First-principles data

When triclinic Cu₂TeI₃Br₃ (P1) is calculated with rVV10 (remark: doubtful), the hole effective mass mh* harmonically averaged over directions is 0.653 m0.

We ran WC on tetragonal Rb₂TaSI₅ (I4mm) (remark: doubtful) and found that its hole effective mass mh* harmonically averaged over directions is 0.861 m0.

When monoclinic Bi₃SbO₂Se₄ (Cm) is calculated with DFT-r2SCAN, the hole effective mass mh* harmonically averaged over directions is 0.688 m0 and the highest Γ-point phonon frequency of the simulation cell is 544.0 1/cm.

When KNaCa2F2Br4 (Amm2) is calculated with r2SCAN+D4 (remark: doubtful), the hole effective mass mh* harmonically averaged over directions is 4.136 m0.